Computed values

crystal	case	method	remark	result
o-Hf0.25Zr0.75O2 (Pca2₁, polar)	zero stress, single Zr24Hf8O64 SQS cell, homogeneous polarization switching with polar and spacer layers interchanged	r²SCAN+rVV10	another path to the same state is lower	volume per cation site (at the transition state) 36.08 Å³; calculated band gap (at the transition state) 5.15 eV
antipolar orthorhombic (Pbca) HfO2 with Si on 12.5% of the cation sites, with the dopants filling adjacent cation planes in turn, normal to the polar phase's a axis	stress-free, Hf28Si4O64 cell	r²SCAN+rVV10	-	volume per cation site 32.13 Å³
polar orthorhombic ZrO2 (space group 29) with cation-site Y at 6.25% and compensating O vacancies on 1.56% of the O sublattice	fully relaxed, single Zr30Y2O63 SQS	r²SCAN+rVV10	-	volume per cation site 34.25 Å³; mean polar displacement of the anions from their fluorite sites 0.269 Å
polar orthorhombic (Pca21) Hf0.5Zr0.5O2 with La on 6.25% of the cation sites and compensating vacancies on 1.56% of the O sites	(111) film at 0% biaxial strain, one quasi-random Hf15Zr15La2O63 cell, lowest unconstrained path found for polarization reversal in 32 formula units	r²SCAN+rVV10	-	volume per cation site (at the transition state) 33.94 Å³; calculated band gap (at the transition state) 4.15 eV
antipolar o-HfO2 (Pbca) with 3.12% Ca cation substitution compensated by 1.56% vacancies on the O sublattice	epitaxially strained to the (001) plane of the polar phase at -1% biaxial strain, in its own lowest-energy orientation, single Hf31CaO63 SQS	r²SCAN+rVV10	-	volume per cation site 32.80 Å³; mean in-plane stress (positive if tensile) -3.3 GPa
wurtzite Al0.83Sc0.17N with 12.5% Y on the cation sublattice	zero stress, single Al34Sc8Y6N48 SQS, lowest-energy unconstrained switching path found, 48 f.u. reversed	r²SCAN+rVV10	-	volume per cation site (at the transition state) 23.70 Å³; c/a ratio (at the transition state) 1.529; calculated band gap (at the transition state) 3.25 eV
(Zn, Si) co-doped layered hexagonal AlN with 8.33% Zn and 8.33% Si on the cation sites, layers held flat	in-plane cell vectors of the wurtzite phase's (0001) plane scaled by -1% biaxial strain, one special quasi-random Al40Zn4Si4N48 cell	r²SCAN+rVV10	-	volume per cation site 18.54 Å³; c/a ratio 1.481; mean in-plane stress (positive if tensile) -38.8 GPa
o-Hf0.75Zr0.25O2 (Pca2₁, polar)	zero stress, single Hf24Zr8O64 SQS cell, homogeneous polarization switching with polar and spacer layers interchanged	r²SCAN+rVV10	another path to the same state is lower	volume per cation site (at the transition state) 35.45 Å³; calculated band gap (at the transition state) 5.28 eV
wurtzite AlN with In on 16.7% of the cation sites, with the dopants confined to every second basal plane	stress-free, Al40In8N48 cell, lowest unconstrained path found for polarization reversal in 48 formula units	r²SCAN+rVV10	-	volume per cation site (at the transition state) 22.76 Å³; c/a ratio (at the transition state) 1.635; calculated band gap (at the transition state) 2.88 eV
wurtzite GaN with 25% Er on the cation sublattice	fully relaxed, one Ga36Er12N48 SQS, uniform switching through the layered hexagonal (P6_3/mmc) structure	r²SCAN+rVV10	4f levels left out	volume per cation site (at the transition state) 24.70 Å³; c/a ratio (at the transition state) 1.366; calculated band gap (at the transition state) 1.49 eV
Co-doped tetragonal (P42/nmc) Hf0.5Zr0.5O2 with Co on 6.25% of cation sites and compensating vacancies on 3.12% of O sites	fully relaxed, single Hf15Zr15Co2O62 SQS	r²SCAN+rVV10	-	volume per cation site 33.05 Å³; net spin moment of the cell (from a start with parallel spins) 6 μB
wurtzite GaN with 8.33% Y on the cation sublattice	(0001) film, εxx = εyy = -3%, single SQS cell (Ga44Y4N48)	r²SCAN+rVV10	-	volume per cation site 22.61 Å³; c/a ratio 1.696; mean internal parameter u 0.3700; mean in-plane stress (positive if tensile) -12.6 GPa
polar orthorhombic (Pca21) ZrO2 with Ge on 6.25% of the cation sites	stress-free, one quasi-random Zr30Ge2O64 cell, uniform polarization reversal with oxygen crossing the cation planes, through Pbcm	r²SCAN+rVV10	-	volume per cation site (at the transition state) 32.69 Å³; calculated band gap (at the transition state) 4.06 eV
polar orthorhombic Hf0.5Zr0.5O2 (space group 29) with cation-site Y at 12.5% and compensating O vacancies on 3.12% of the O sublattice	fully relaxed, single Hf14Zr14Y4O62 SQS	r²SCAN+rVV10	-	volume per cation site 34.20 Å³; mean polar displacement of the anions from their fluorite sites 0.235 Å
polar Pca2₁ HfO2 with cation-site Al and anion-site F fractions of 12.5% and 6.25% respectively	cell relaxed to zero stress, single Hf28Al4O60F4 SQS, all units switched together via the tetragonal structure	r²SCAN+rVV10	a more distorted form of the stress-free polar phase is lower; the tetragonal structure is distorted	volume per cation site (at the transition state) 33.12 Å³; calculated band gap (at the transition state) 4.91 eV
tetragonal (P42/nmc) Hf0.5Zr0.5O2 with Ti on 3.12% of the cation sites	stress-free, one quasi-random Zr16Hf15TiO64 cell	r²SCAN+rVV10	-	volume per cation site 33.21 Å³
Gd- and Nb-codoped o-ZrO2 (Pca2₁), Gd at 12.5% and Nb at 12.5% of the cation sublattice	zero pressure, single Zr24Gd4Nb4O64 SQS realization, uniform (no nucleation or domain walls) switching via Pbcm with through-plane O displacement past the cations	r²SCAN+rVV10	4f levels left out	volume per cation site (at the transition state) 33.69 Å³; calculated band gap (at the transition state) 3.47 eV
tetragonal (P42/nmc) Hf0.5Zr0.5O2 with Gd on 12.5% of the cation sites and compensating vacancies on 3.12% of the O sites	clamped to the polar phase's (111) plane at +2% biaxial strain, in its own lowest orientation, one quasi-random Hf14Zr14Gd4O62 cell	r²SCAN+rVV10	the tetragonal cell is distorted, and is tetragonal only on average	volume per cation site 34.64 Å³; mean in-plane stress (positive if tensile) 4.2 GPa
(Mg, Si) co-doped layered hexagonal AlN with 25% Mg and 25% Si on the cation sites, layers held flat	fully relaxed, single Al24Mg12Si12N48 SQS	r²SCAN+rVV10	-	volume per cation site 19.67 Å³; c/a ratio 1.259
antipolar orthorhombic (Pbca) Hf0.5Zr0.5O2 co-doped with 3.12 cat.% In and 3.12 cat.% Ta	fully relaxed, single Hf15Zr15InTaO64 SQS	r²SCAN+rVV10	-	volume per cation site 33.22 Å³
antipolar orthorhombic (Pbca) ZrO2 co-doped with 6.25 cat.% In and 6.25 cat.% Nb	fully relaxed, single Zr28In2Nb2O64 SQS	r²SCAN+rVV10	-	volume per cation site 33.52 Å³
germanium-doped Hf0.25Zr0.75O2 in the polar Pca2_1 phase, Ge on 6.25% of cation sites	fully relaxed, single Zr23Hf7Ge2O64 SQS	r²SCAN+rVV10	-	volume per cation site 33.65 Å³; mean polar displacement of the anions from their fluorite sites 0.236 Å
polar orthorhombic (Pca21) ZrO2 with Mg on 9.38% of the cation sites and compensating vacancies on 4.69% of the O sites	stress-free, one quasi-random Zr29Mg3O61 cell	r²SCAN+rVV10	a more distorted form of the stress-free polar phase is lower	volume per cation site 33.63 Å³; mean polar displacement of the anions from their fluorite sites 0.222 Å
polar orthorhombic HfO2 (space group 29) with cation-site Ba at 3.12% and compensating O vacancies on 1.56% of the O sublattice	(001) film, +1% biaxial strain, Hf31BaO63 SQS cell, homogeneous polarization switching via the tetragonal phase	r²SCAN+rVV10	the tetragonal structure is no minimum here, so the path may pass by others	volume per cation site (at the transition state) 34.12 Å³; calculated band gap (at the transition state) 4.61 eV
Y-doped tetragonal (P42/nmc) Hf0.5Zr0.5O2 with Y on 12.5% of cation sites and compensating vacancies on 3.12% of O sites	epitaxially strained to the (111) plane of the polar phase at +2% biaxial strain, in its own lowest-energy orientation, single Hf14Zr14Y4O62 SQS	r²SCAN+rVV10	the tetragonal cell is distorted, and is tetragonal only on average	volume per cation site 34.36 Å³; mean in-plane stress (positive if tensile) 4.2 GPa
HfO2:Ce in the polar orthorhombic phase at 12.5% cation substitution, the dopants filling adjacent (100) cation planes in turn	stress-free conditions, Hf28Ce4O64 computational cell, 32 formula units reversing polarization by the lowest-barrier unconstrained path located	r²SCAN+rVV10	-	volume per cation site (at the transition state) 33.83 Å³; calculated band gap (at the transition state) 2.12 eV
wurtzite GaN with 16.7% Lu on the cation sublattice	(0001) film, εxx = εyy = -2%, single SQS cell (Ga40Lu8N48)	r²SCAN+rVV10	-	volume per cation site 23.54 Å³; c/a ratio 1.659; mean internal parameter u 0.3742; mean in-plane stress (positive if tensile) -7.4 GPa
(Ca, Hf) co-doped layered hexagonal GaN with 16.7% Ca and 16.7% Hf on the cation sites, layers held flat	fully relaxed, single Ga32Ca8Hf8N48 SQS	r²SCAN+rVV10	-	volume per cation site 24.68 Å³; c/a ratio 1.333
zinc blende GaN with Mg on 12.5% of the cation sites and Si on 12.5% of the cation sites	stress-free, one quasi-random Ga36Mg6Si6N48 cell	r²SCAN+rVV10	-	volume per cation site 22.30 Å³
wurtzite AlN:Hf with 6.25% cation-site substitution and 2.08% of cation sites vacant for charge compensation	(0001) film, εxx = εyy = +1%, single SQS cell (Al44Hf3N48)	r²SCAN+rVV10	-	volume per cation site 21.58 Å³; c/a ratio 1.565; mean internal parameter u 0.3886; mean in-plane stress (positive if tensile) 4.2 GPa
wurtzite ZnO with 16.7% Mg on the cation sublattice	(0001) film, εxx = εyy = 0%, single SQS cell (Zn40Mg8O48)	r²SCAN+rVV10	-	volume per cation site 23.42 Å³; c/a ratio 1.603; mean internal parameter u 0.3812; mean in-plane stress (positive if tensile) 0.0 GPa
wurtzite GaN with 16.7% B on the cation sublattice	(0001) film, εxx = εyy = -2%, single SQS cell (Ga40B8N48), lowest unconstrained switching pathway found, 48 f.u. switched	r²SCAN+rVV10	-	volume per cation site (at the transition state) 20.57 Å³; c/a ratio (at the transition state) 1.744; calculated band gap (at the transition state) 2.83 eV